Calculated properties

| Compound | Symmetry | Theory | Elastic Debye temperature θ$_{D}$ [K] |
|---|---|---|---|
| NiPtBi$_{2}$ | P$\bar{3}$m1 | DFT-PBEsol | 202.6 |